Computed values

U2NiC3 [P4/nmm]; r²SCAN; net moment 0.6 μB per atom
CrMnNiO₄ [C2/c, no. 15]; r2SCAN+U; net moment 0.7 μB per atom
Pd₄Pt₈Te₅ [I4/mmm, no. 139]; r²SCAN; net moment 0.0 μB per atom
FeLiSe₂ [P3m1, no. 156]; r²SCAN; net moment 0.0 μB per atom
AuGaLi [P-62m, no. 189]; r²SCAN; net moment 0.0 μB per atom
H₂O₅Si₂ [Cmc2₁, no. 36]; r2SCAN+rVV10; net moment 0.0 μB per atom
BiIrS [P2₁3, no. 198]; GGA-PBE; net moment 0.0 μB per atom
LiO₈V₄ [Pm, no. 6]; r2SCAN+U; net moment 0.4 μB per atom
Cs₂CuF₅ [I4/mmm, no. 139]; GGA-PBE; net moment 0.1 μB per atom
Ac₂O₁₃Si₂Ti₃ [Pm, no. 6]; r²SCAN; net moment 0.0 μB per atom
SrMnSb2 [P4/nmm]; r²SCAN; net moment 0.0 μB per atom
O₆Sr₂TaYb [P2₁/c, no. 14]; r²SCAN; net moment 0.0 μB per atom
B₃LuO₆ [Ibam, no. 72]; r²SCAN; net moment 0.0 μB per atom
HMgO₄P [P2₁, no. 4]; r²SCAN; net moment 0.0 μB per atom
ordered Ba₀.₅Ca₀.₅Bi [Imm2, no. 44]; r²SCAN; net moment 0.0 μB per atom
CuLi₂N [Pnma, no. 62]; r2SCAN+rVV10; net moment 0.0 μB per atom
Li₃Ni₄O₇ [R3, no. 146]; r2SCAN+U+rVV10; net moment 0.1 μB per atom
potassium hydrogen selenite [P-1, no. 2]; r2SCAN+rVV10; net moment 0.0 μB per atom
CdCsTe₃Y [R3m, no. 160]; r²SCAN; net moment 0.0 μB per atom
Bi₂LaLi [P4/nmm, no. 129]; r²SCAN; net moment 0.0 μB per atom
Al₇Ni₃O₂₄Yb₆ [R-3c, no. 167]; r2SCAN+U (remark: the magnetic order is undecided); net moment 0.1 μB per atom
FeNi₂O₆Sb [R-3, no. 148]; r2SCAN+U; net moment 0.0 μB per atom
Pd₂PrSi₂ [I4/mmm, no. 139]; GGA-PBE (remark: 4f moments left out); net moment 0.0 μB per atom
AsEuLi [P6₃/mmc, no. 194]; r²SCAN; net moment 2.3 μB per atom